Calculated properties

Compound & Space group & Case & Functional & Remark & Result \\
\hline
Mg2Zn6S7Se & P3m1 & In at the Zn position (site 3 of 6), 1 in 18 & r²SCAN & doubtful: the moment doesn't fit the electron count, so bands are partly filled on this k-mesh & total spin magnetic moment of the cell 0.875 μB; maximum local spin moment 0.209 μB \\
Rb2TeSe2 & Cc & neutral Rb vacancy defect (7-fold site), 30-atom cell & HSE & doubtful & total spin magnetic moment of the cell 1 μB \\
LiLuSTe & P3m1 & I at the Te position, 1 in 9 & DD-RSH-CAM & doubtful & total spin magnetic moment of the cell 1 μB \\
Rb2PtTe2 & C2/m & Fe at the Pt position, 1 in 7 & r²SCAN & doubtful: the run may have ended in a false, metastable or unconverged electronic or spin state & total spin magnetic moment of the cell 2 μB; maximum local spin moment 2.248 μB \\
LaO2 & Immm & Zr substituting for La, 1 in 10 & r²SCAN & - & total spin magnetic moment of the cell 1 μB; maximum local spin moment 0.318 μB \\
wurtzite cadmium sulfide & - & W at the Cd position, 1 in 18 & optB88-vdW & doubtful: the moment doesn't fit the electron count, so bands are partly filled on this k-mesh & total spin magnetic moment of the cell 0.537 μB; maximum local spin moment 0.340 μB \\
triclinic copper tungstate & P-1 & Re at the Cu position, 1 in 4 & r²SCAN & not the ground state & total spin magnetic moment of the cell 4 μB \\
CrGe2F6 & P-1 & neutral Cr vacancy, 36-atom cell & rVV10 & - & total spin magnetic moment of the cell 10 μB; maximum local spin moment 3.199 μB \\
US2O9 & P-1 & N at the O position (site 2 of 9), 2.78% N & PBEsol+SOC & - & total spin magnetic moment of the cell 0.960 μB; maximum local spin moment 0.592 μB; max. abs. orbital moment on a single atom 0.141 μB \\
GeS2 & Fdd2 & B substituting for Ge (site 1 of 2), 1 in 12 & r²SCAN & - & total spin magnetic moment of the cell 1 μB; maximum local spin moment 0.180 μB \\
Rb4CdP2 & R-3m & Si at the P position, 1 in 8 & DD-RSH-CAM & - & total spin magnetic moment of the cell 1 μB; maximum local spin moment 0.199 μB \\
BaMnO3 (barium manganite) & R3m & neutral O vacancy defect (site 1 of 3), 30-atom cell & optPBE-vdW & - & total spin magnetic moment of the cell 6.001 μB; maximum local spin moment 3.137 μB \\
CoCuF6 & R-3 & Rh at the Co position, 1 in 4 & r²SCAN+rVV10 & - & total spin magnetic moment of the cell 20 μB; maximum local spin moment 3.256 μB \\
Mg2CdSe3 & Cc & As at the Se position (site 2 of 3), 1 in 18 & r²SCAN & - & total spin magnetic moment of the cell 1 μB; maximum local spin moment 0.421 μB \\
GaAl6N3P4 & R3m & neutral Al vacancy (site 1 of 6), 42-atom cell & r²SCAN & doubtful & total spin magnetic moment of the cell 0.375 μB; maximum local spin moment 0.075 μB \\
PbGeP2O8 & C2/c & neutral P on the Ge site, 48-atom cell & r²SCAN & - & total spin magnetic moment of the cell 1 μB; maximum local spin moment 0.294 μB \\
FeB4O7 & Cmcm & Al at the Fe position, 1 in 4 & r²SCAN+rVV10 & - & total spin magnetic moment of the cell 11 μB \\
NiSeO3 (nickel selenite) & Pnma & neutral O vacancy defect (3-fold site), 40-atom cell & GGA-PBEsol & not the ground state; doubtful: the moment doesn't fit the electron count, so bands are partly filled on this k-mesh & total spin magnetic moment of the cell 15.58 μB; maximum local spin moment 1.576 μB \\
La2ZrTiO7 & Imma & neutral La on the Ti site, 44-atom cell & r²SCAN+rVV10 & - & total spin magnetic moment of the cell 0.998 μB; maximum local spin moment 0.301 μB \\
Li2AgInCl6 & R3 & Sn substituting for In, 1 in 4 & GGA-PBEsol & - & total spin magnetic moment of the cell 1 μB; maximum local spin moment 0.245 μB \\
Hf3Zr2SSe9 & P3m1 & Cl at the Se position (site 1 of 9), 1 in 36 & HSE06+D3(BJ) & doubtful & total spin magnetic moment of the cell 0.500 μB; maximum local spin moment 0.079 μB \\
TiP2S6 & R3 & neutral Li interstitial defect, 36-atom cell & LDA & - & total spin magnetic moment of the cell 0.955 μB; maximum local spin moment 0.232 μB \\
chalcopyrite cadmium germanium arsenide & I-42d & Cr at the Ge position, 25% Cr & TASK & - & total spin magnetic moment of the cell 2 μB; maximum local spin moment 2.929 μB \\
monazite lanthanum phosphate & - & Cl at the O position (site 2 of 4), 1 in 16 & r²SCAN & doubtful: it relaxed to a cell whose proportions differ from the given one's by over 8% & total spin magnetic moment of the cell 1 μB; maximum local spin moment 0.159 μB \\